Compound	System	Method	Remark	Result
P21/c ZrO2 with 6.25% of the cations replaced by Si	film constrained in plane to the (111) net of the polar phase, biaxially strained by 0%, own lowest-energy orientation, alloy modeled by one Zr30Si2O64 SQS	r2SCAN+rVV10	the monoclinic phase is strongly distorted	mean Z* of Si 3.91 e; mean Z* of Zr 5.35 e; mean Z* of O -2.63 e
P21/c Hf0.5Zr0.5O2 with 6.25% of the cations replaced by Si	film constrained in plane to the (001) net of the polar phase, biaxially strained by +2%, own lowest-energy orientation, alloy modeled by one Hf15Zr15Si2O64 SQS	r2SCAN+rVV10	-	mean Z* of Si 4.06 e; mean Z* of Hf 5.14 e; mean Z* of Zr 5.22 e; mean Z* of O -2.55 e
P21/c HfO2 with 6.25% of the cations replaced by Si	film constrained in plane to the (111) net of the polar phase, biaxially strained by +3%, own lowest-energy orientation, alloy modeled by one Hf30Si2O64 SQS	r2SCAN+rVV10	-	mean Z* of Si 4.23 e; mean Z* of Hf 5.13 e; mean Z* of O -2.54 e